Formula, Space group, System, Theory, Lattice thermal conductivity along c at 400 K by the Boltzmann equation in r2SCAN [W/(m K)]
Ag2Ga2SeS3, C2, temperature: 400, DFT (r2SCAN), 0.65